At the DFT-r2SCAN level, Ca2Ta8O11 (space group #139) shows a net magnetic moment μ of 0.0 Bohr magnetons per atom.

According to the study of doping limits (r²SCAN, against HSE06's band edges), PtSiSb (space group #61) has an n-type Fermi-level limit below E_C of -0.49 eV, an E_pin(p-type) − E_VBM of -0.58 eV and a minimum of the electron and hole doping limits of -0.58 eV.

At the DFT-r2SCAN level, Hf5Ge3 (space group I4/mcm) shows a V/N of 19 A^3/atom.

According to DFT-HSE06, Ag4SiO4 (space group #86) has a computed band-gap energy of 1.8 eV.

At the r²SCAN+rVV10 level, P4O6(100) (space group #217) shows a γ_surf of 0.1 J/m^2.

According to r²SCAN+U, MnPd3O6 (space group #65) has a shear modulus G of 68 GPa and a Young's modulus (Y) of 184 GPa.

At the DFT-r2SCAN level, an isolated Al solute atom in Hf3Si2 (space group #127) shows a ΔH_sol(Al) of -0.08 eV, a dissolution energy of aluminum at saturation of 0.43 eV, a relaxation volume of the Al solute of 4.0 Å3 and a binding energy E_b of the Al–vacancy pair of -0.26 eV.

According to r²SCAN+rVV10, (H3O)4RhHfF12 (space group P-1) has a mass density of 3.35 g/cm³, an energy relative to competing phases of 44 meV per atom and an E_coh of 3.96 eV per atom.

According to DFT-r2SCAN, ThMn2Ge2(103) (space group #139) has an E_vac − E_F of 3.8 eV.

At the DFT-HSE06 level, Ba5SnMo4O18 (space group #5) shows a computed band-gap energy of 3.6 eV.

According to DFT-r2SCAN, Er5P4Se (space group #166) has a V/N of 22 A^3/atom.

At the DFT-r2SCAN level, BaCa2Zn (space group #99) shows a V/N of 38 A^3/atom.

At the r²SCAN+rVV10 level, Cu2MnTe3 (space group #59) shows a mass density of 6.43 g/cm³, an energy relative to competing phases of 32 meV per atom, an E_coh of 3.42 eV per atom and a density of states at the Fermi level of 0.37 per eV per atom.

At the DFT-r2SCAN level, Pt3Cu7 (space group #12) shows a mass density of 13.47 g/cm³, an energy relative to competing phases of 8 meV per atom, an E_coh of 4.58 eV per atom and a density of states at the Fermi level of 0.36 per eV per atom.

According to DFT-r2SCAN, RbLiS2O7 (space group #2) has an electronic dielectric permittivity ε_el (r2SCAN meta-GGA) of 2.29.

According to r²SCANh, chalcopyrite BeSiAs2 (space group #122) has a computed direct band gap of 1.77 eV, a computed SOC-corrected band gap of 1.67 eV, a mass density of 4.12 g/cm³ and an energy relative to competing phases of -123 meV per atom.

According to the study of a defect (r²SCAN, against HSE06's band edges), Cr on Al's site in Ag2Al2Se3S (space group C2) has a defect formation enthalpy at mid-gap E_F under the growth conditions most favourable to the defect of 1.19 eV and a defect formation energy at mid-gap on the lowest-energy site under the most favorable growth conditions of 1.19 eV.

At the DFT-r2SCAN level, WRu7 (space group P-6m2) shows a bulk modulus B_0 of 336 GPa.

According to DFT-HSE06, ZrTiInN (space group P63mc) has a formation energy of -1.1 eV per atom.

At the r²SCAN+rVV10 level, Cr4ZnGaC2 (space group P-6m2) shows a computed band-gap energy of 0.0 eV.

According to r²SCAN+rVV10, MgBr2(0001) (space group #166) has a VBM depth below vacuum of 7.7 eV.

According to r²SCAN+U, a neutral oxygen vacancy defect in Li2Mn3Si3O10 (space group #15) (O-rich) has a formation energy of 5.7 eV.

At the DFT-r2SCAN level, CrIr7N16 (space group #1) shows a mass density of 12.33 g/cm³, an E_coh of 5.17 eV per atom and a density of states at the Fermi level of 0.128 per eV per atom.

According to r²SCAN+rVV10, Ag2CuAsSe4 (space group #121) has a mass density of 5.81 g/cm³, an energy relative to competing phases of 67 meV per atom and an E_coh of 3.12 eV per atom.

According to DFT-r2SCAN, Ca2CdAs2 (space group #8) has a formation energy of -1.1 eV per atom.

According to DD-r²SCANH with spin-orbit coupling, Mg4Sb2O9 (space group #165) has a computed band-gap energy of 6.6 eV.

According to DFT-r2SCAN, Ta8N13 (space group Pm) (no spin) has a formation energy of -1.2 eV per atom.

According to the study of adsorption in HSE06 (starting from r²SCAN's structures), Sm2Ge2O7(110) (space group #12) has an OH adsorption energy (HSE06) of 2.05 eV.

According to DFT-r2SCAN, LaAu3Ge2 (space group #12) has a formation energy of -0.5 eV per atom.

At the DFT-HSE06 level, CuAlSnSe4 (space group I-4) shows a net magnetic moment μ of 0.0 Bohr magnetons per atom.

At the r²SCAN+rVV10 level, Tb2In3Sn3 (space group #47) (remark: 4f moments left out) shows a net magnetic moment μ of 0.0 Bohr magnetons per atom.

At the the study of a defect (r²SCAN+rVV10, against HSE06's band edges) level, a silver substitutional on zinc in ordered Mg0.4Cd0.2Zn0.4Te (space group #119) shows a defect formation enthalpy at mid-gap E_F under the growth conditions most favourable to the defect of 0.06 eV and a defect formation energy at mid-gap on the lowest-energy site under the most favorable growth conditions of 0.06 eV.